Task: estimate the HSE06 on r2SCAN geometries result for an In atom (neighbours O at 2.04, 2.09, 2.29 and 2.44 Å; H at 1.72 Å; nearest metal Zn at 3.12 Å; 1.72 Å from the defect) at an O vacancy holding two H (charge 0; as two H on metals; the missing O was bonded to 2 In and 1 Zn; nearest metals In at 2.0 Å, Zn at 2.1 Å, In at 2.1 Å, Zn at 3.6 Å and Zn at 3.6 Å) in a-InGaZnO4 at a low density of 5.53 g/cm³ (remark: such values missed their lab check, which had only other elements; a learned potential made the glass).
Answer: ¹¹⁵In NQCC (C_Q) -513 MHz and asymmetry parameter of the nuclear quadrupole interaction 0.55